ZrHfSi₂ (Pmc2₁, #26) | optB88-vdW (remark: doubtful: it includes the strain energy of another functional's geometry) | enthalpy of mixing ΔH_mix from the Pnma end members HfSi and ZrSi: 0.816 meV/atom